Calculated properties

Si, gold-germanium pair (Au_Si–Ge_Si), q = 0, S = 3/2, approximately C_3v symmetry by PBEsol on HSE06 geometries (remark: the ground state is unsure) → total spin population on the Au atoms 0.45 electrons, total spin population on the Ge atoms 0.24 electrons, total spin population on the Si atoms 2.30 electrons